- β-Si3N4(0001) with 6.0 NH2 and 6.0 NH per nm², band of the symmetric N-H stretch of weakly hydrogen-bonded NH2 bonded to Si (2 modes per cell) at the reacting site after the step N-H* + HfBr4 → N-HfBr3* + HBr, 1.5 nm² cell: PBEsol (remark: not checked against measurements; the product may have lower forms) IR intensity per cell with the field normal to the surface 32 km/mol
- SiO2(101) (α-cristobalite, 4.9 single silanols/nm²), band of the Si-O stretch of OH bonded to Hf and Si (one mode per cell) at the reacting site after the step Hf-O-H* + SiH(NMe2)3 → Hf-O-SiH(NMe2)2* + HNMe2 (earlier: HfCl4 binds at O-H and loses Cl as HCl, then H2O replaces the grafted group's Cl with OH, releasing HCl (three times)), slab model with a cell area of 1.6 nm²: r2SCAN+rVV10 (remark: not checked against measurements; the product may have lower forms) IR intensity per cell with the field normal to the surface 43 km/mol